Simulation summary

CPbTi2 (P63/mmc, #194) | r2SCAN + spin-orbit coupling (remark: not checked against measurements) | ballistic conductance per area (across the (0001) plane): 0.209 ×10¹⁵ S/m² | ballistic conductance per area (across the (10-10) plane): 0.672 ×10¹⁵ S/m² | ballistic conductance per area (across the (11-20) plane): 0.669 ×10¹⁵ S/m² | ballistic conductance per area (across the (10-11) plane): 0.663 ×10¹⁵ S/m² | ballistic conductance per area (mean over all planes): 0.558 ×10¹⁵ S/m²
Ga2Nb3 (P4/mbm, #127), r2SCAN-optimized geometry | LAK | ballistic conductance per area (across the (001) plane): 0.564 ×10¹⁵ S/m² | ballistic conductance per area (across the (100) plane): 0.342 ×10¹⁵ S/m² | ballistic conductance per area (across the (110) plane): 0.325 ×10¹⁵ S/m² | ballistic conductance per area (across the (101) plane): 0.517 ×10¹⁵ S/m² | ballistic conductance per area (across the (111) plane): 0.483 ×10¹⁵ S/m²
NbPSe (Immm, #71), structure optimized with r2SCAN, axes chosen so that c > b > a | LAK | ballistic conductance per area (across the (001) plane): 0.185 ×10¹⁵ S/m² | ballistic conductance per area (across the (100) plane): 0.300 ×10¹⁵ S/m² | ballistic conductance per area (across the (010) plane): 0.318 ×10¹⁵ S/m² | ballistic conductance per area (across the (110) plane): 0.324 ×10¹⁵ S/m² | ballistic conductance per area (across the (101) plane): 0.293 ×10¹⁵ S/m² | ballistic conductance per area (across the (011) plane): 0.309 ×10¹⁵ S/m²
AuLuSi (P-6m2, #187), r2SCAN-optimized geometry | LAK | ballistic conductance per area (across the (0001) plane): 0.0945 ×10¹⁵ S/m² | ballistic conductance per area (across the (10-10) plane): 0.108 ×10¹⁵ S/m² | ballistic conductance per area (across the (11-20) plane): 0.109 ×10¹⁵ S/m² | ballistic conductance per area (across the (10-11) plane): 0.112 ×10¹⁵ S/m²
hexagonal YPdAl (P-62m), r2SCAN structure | r2SCAN meta-GGA | ballistic conductance per area (across the (0001) plane): 0.727 ×10¹⁵ S/m² | ballistic conductance per area (across the (10-10) plane): 0.413 ×10¹⁵ S/m² | ballistic conductance per area (across the (11-20) plane): 0.417 ×10¹⁵ S/m² | ballistic conductance per area (across the (10-11) plane): 0.696 ×10¹⁵ S/m²
AuBe5-type Cu5Zr, r2SCAN-optimized geometry | r2SCAN meta-GGA | ballistic conductance per area (across the (001) plane): 0.642 ×10¹⁵ S/m² | ballistic conductance per area (across the (110) plane): 0.676 ×10¹⁵ S/m² | ballistic conductance per area (across the (111) plane): 0.659 ×10¹⁵ S/m²
ZrBeSi (P63/mmc), r2SCAN structure | DFT (PBEsol) | ballistic conductance per area (across the (0001) plane): 0.190 ×10¹⁵ S/m² | ballistic conductance per area (across the (10-10) plane): 0.178 ×10¹⁵ S/m² | ballistic conductance per area (across the (11-20) plane): 0.176 ×10¹⁵ S/m² | ballistic conductance per area (across the (10-11) plane): 0.181 ×10¹⁵ S/m²
Cu4MgSn (F-43m, #216), r2SCAN-optimized geometry | HSE06 hybrid DFT | ballistic conductance per area (across the (001) plane): 0.302 ×10¹⁵ S/m² | ballistic conductance per area (across the (110) plane): 0.317 ×10¹⁵ S/m² | ballistic conductance per area (across the (111) plane): 0.304 ×10¹⁵ S/m²
Ni2VGa (Fm-3m), r2SCAN structure | r2SCAN meta-GGA (remark: the lattice has imaginary phonons at 295 K in one or more functionals) | ballistic conductance per area (across the (001) plane): 0.652 ×10¹⁵ S/m² | ballistic conductance per area (across the (110) plane): 0.669 ×10¹⁵ S/m² | ballistic conductance per area (across the (111) plane): 0.692 ×10¹⁵ S/m²
LaIr2B2C (I4/mmm), r2SCAN structure | r2SCAN + spin-orbit coupling | ballistic conductance per area (across the (001) plane): 0.434 ×10¹⁵ S/m² | ballistic conductance per area (across the (100) plane): 0.600 ×10¹⁵ S/m² | ballistic conductance per area (across the (110) plane): 0.621 ×10¹⁵ S/m² | ballistic conductance per area (across the (101) plane): 0.581 ×10¹⁵ S/m² | ballistic conductance per area (across the (111) plane): 0.607 ×10¹⁵ S/m²
PdBi (Cmc21), r2SCAN structure, axes b < a < c | r2SCAN meta-GGA | ballistic conductance per area (across the (111) plane): 0.519 ×10¹⁵ S/m²
Al2Ge2Y (P-3m1, #164), r2SCAN-optimized geometry | LAK | ballistic conductance per area (across the (0001) plane): 0.145 ×10¹⁵ S/m² | ballistic conductance per area (across the (10-10) plane): 0.506 ×10¹⁵ S/m² | ballistic conductance per area (across the (11-20) plane): 0.513 ×10¹⁵ S/m² | ballistic conductance per area (across the (10-11) plane): 0.451 ×10¹⁵ S/m²